Calculated properties

rhombohedral Sn3Ge3Si8 [R3m, rhombohedral], H-on-Ge substitution (site 3 of 3), substitution level 1/9 by r2SCAN → theoretical energy separation between the highest filled and lowest empty states 0.000 eV
tetragonal In2AsBi [I-42d, tetragonal] by WC → theoretical energy separation between the highest filled and lowest empty states 0.000 eV